{"formula": "ReHfSi", "sg": "P-62m, No. 189", "xc": "DFT (r2SCAN)", "optical dielectric constant (real part, 633 nm)": 25, "imaginary part of the dielectric constant at a wavelength of 633 nm": 16}
{"formula": "SnRhLa", "sg": "P-62m, No. 189", "xc": "DFT (r2SCAN)", "optical dielectric constant (real part, 633 nm)": 10, "imaginary part of the dielectric constant at a wavelength of 633 nm": 20}
{"formula": "Rh4La3Ge4", "sg": "Immm, No. 71", "xc": "DFT (r2SCAN)", "optical dielectric constant (real part, 633 nm)": 0.05, "imaginary part of the dielectric constant at a wavelength of 633 nm": 13}
{"formula": "SnIn2Ir2RuY3", "sg": "Amm2, No. 38", "xc": "DFT (r2SCAN)", "optical dielectric constant (real part, 633 nm)": -1.1, "imaginary part of the dielectric constant at a wavelength of 633 nm": 16}
{"formula": "YIr6Ge3Si", "sg": "P-6m2", "xc": "DFT (r2SCAN)", "optical dielectric constant (real part, 633 nm)": 7.7, "imaginary part of the dielectric constant at a wavelength of 633 nm": 21}
{"formula": "Al2IrNb", "sg": "P4/mmm, No. 123", "xc": "DFT (r2SCAN)", "optical dielectric constant (real part, 633 nm)": 1.8, "imaginary part of the dielectric constant at a wavelength of 633 nm": 21}
{"formula": "SnRhBa", "sg": "P213, No. 198", "xc": "DFT (r2SCAN)", "optical dielectric constant (real part, 633 nm)": -0.35, "imaginary part of the dielectric constant at a wavelength of 633 nm": 18}
{"formula": "Pd6Al5", "sg": "Immm", "xc": "DFT (r2SCAN)", "optical dielectric constant (real part, 633 nm)": -10, "imaginary part of the dielectric constant at a wavelength of 633 nm": 7.8}
{"formula": "RhK2N2", "sg": "P-3m1, No. 164", "xc": "DFT (r2SCAN)", "optical dielectric constant (real part, 633 nm)": 2.4, "imaginary part of the dielectric constant at a wavelength of 633 nm": 1.2}
{"formula": "AlPdCa", "sg": "P-62m, No. 189", "xc": "DFT (r2SCAN)", "optical dielectric constant (real part, 633 nm)": -9.3, "imaginary part of the dielectric constant at a wavelength of 633 nm": 10}
{"formula": "Sn5Ga", "sg": "Cmmm, No. 65", "xc": "DFT (r2SCAN)", "optical dielectric constant (real part, 633 nm)": -41, "imaginary part of the dielectric constant at a wavelength of 633 nm": 32}
{"formula": "NiZrGe", "sg": "Pnma, No. 62", "xc": "DFT (r2SCAN)", "optical dielectric constant (real part, 633 nm)": 4.5, "imaginary part of the dielectric constant at a wavelength of 633 nm": 21}
{"formula": "Ni4CuAl3", "sg": "P4/mmm", "xc": "DFT (r2SCAN)", "optical dielectric constant (real part, 633 nm)": -5.9, "imaginary part of the dielectric constant at a wavelength of 633 nm": 12}
{"formula": "Pt5NiMg4", "sg": "P4/mmm, No. 123", "xc": "DFT (r2SCAN)", "optical dielectric constant (real part, 633 nm)": -9.3, "imaginary part of the dielectric constant at a wavelength of 633 nm": 19}
{"formula": "Sn6MgCa", "sg": "P4/mmm, No. 123", "xc": "DFT (r2SCAN)", "optical dielectric constant (real part, 633 nm)": -34, "imaginary part of the dielectric constant at a wavelength of 633 nm": 18}
{"formula": "AlCaGe", "sg": "P-6m2, No. 187", "xc": "DFT (r2SCAN)", "optical dielectric constant (real part, 633 nm)": 6.8, "imaginary part of the dielectric constant at a wavelength of 633 nm": 7.2}
{"formula": "ZnScY2C", "sg": "P4/mmm, No. 123", "xc": "DFT (r2SCAN)", "optical dielectric constant (real part, 633 nm)": 4.4, "imaginary part of the dielectric constant at a wavelength of 633 nm": 11}
{"formula": "PtPd6Ti2", "sg": "C2/m, No. 12", "xc": "DFT (r2SCAN)", "optical dielectric constant (real part, 633 nm)": 12, "imaginary part of the dielectric constant at a wavelength of 633 nm": 38}
{"formula": "Ag4Zn5Ga2", "sg": "C2/m", "xc": "DFT (r2SCAN)", "optical dielectric constant (real part, 633 nm)": -29, "imaginary part of the dielectric constant at a wavelength of 633 nm": 25}
{"formula": "NbWB", "sg": "Cmcm", "xc": "DFT (r2SCAN)", "optical dielectric constant (real part, 633 nm)": 5.4, "imaginary part of the dielectric constant at a wavelength of 633 nm": 25}
{"formula": "Ga2CuIr3Mg3", "sg": "P-62m, No. 189", "xc": "DFT (r2SCAN)", "optical dielectric constant (real part, 633 nm)": -4.3, "imaginary part of the dielectric constant at a wavelength of 633 nm": 15}
{"formula": "Zn16PtZr2", "sg": "R3m, No. 160", "xc": "DFT (r2SCAN)", "optical dielectric constant (real part, 633 nm)": 0.87, "imaginary part of the dielectric constant at a wavelength of 633 nm": 21}
{"formula": "Pt4Pd3Cr", "sg": "I4/mmm, No. 139", "xc": "DFT (r2SCAN)", "optical dielectric constant (real part, 633 nm)": -19, "imaginary part of the dielectric constant at a wavelength of 633 nm": 27}
{"formula": "Ti3CuC", "sg": "Pm-3m", "xc": "DFT (r2SCAN)", "optical dielectric constant (real part, 633 nm)": 16, "imaginary part of the dielectric constant at a wavelength of 633 nm": 21}
{"formula": "Sc4PdGe3", "sg": "Pmm2", "xc": "DFT (r2SCAN)", "optical dielectric constant (real part, 633 nm)": 0.86, "imaginary part of the dielectric constant at a wavelength of 633 nm": 16}
{"formula": "Mo2P", "sg": "P21/m", "xc": "DFT (r2SCAN)", "optical dielectric constant (real part, 633 nm)": 9.4, "imaginary part of the dielectric constant at a wavelength of 633 nm": 34}
{"formula": "Zn5Sc3", "sg": "I4/mmm, No. 139", "xc": "DFT (r2SCAN)", "optical dielectric constant (real part, 633 nm)": 2.8, "imaginary part of the dielectric constant at a wavelength of 633 nm": 17}
{"formula": "ZrPd5Au6", "sg": "Cmmm", "xc": "DFT (r2SCAN)", "optical dielectric constant (real part, 633 nm)": -2.6, "imaginary part of the dielectric constant at a wavelength of 633 nm": 24}
{"formula": "Ni9Ge4B2", "sg": "I-42m, No. 121", "xc": "DFT (r2SCAN)", "optical dielectric constant (real part, 633 nm)": -2.8, "imaginary part of the dielectric constant at a wavelength of 633 nm": 21}
{"formula": "ZnNiZr2", "sg": "P4/mmm, No. 123", "xc": "DFT (r2SCAN)", "optical dielectric constant (real part, 633 nm)": 1.6, "imaginary part of the dielectric constant at a wavelength of 633 nm": 18}
{"formula": "PtMgTe2", "sg": "Immm, No. 71", "xc": "r2SCAN+rVV10", "optical dielectric constant (real part, 633 nm)": 22, "imaginary part of the dielectric constant at a wavelength of 633 nm": 20}
{"formula": "GaIrCa", "sg": "Imma, No. 74", "xc": "DFT (r2SCAN)", "optical dielectric constant (real part, 633 nm)": -4.3, "imaginary part of the dielectric constant at a wavelength of 633 nm": 13}